Calculated properties

LDA run on ordered Sc0.8Al0.1Ga0.1N (#2) (remark: doubtful: it includes the strain energy of another functional's geometry) finished: ΔH_mix relative to Sc4AlN5 (C2/m) and Sc4GaN5 (C2/m) = 0.262 meV atom⁻¹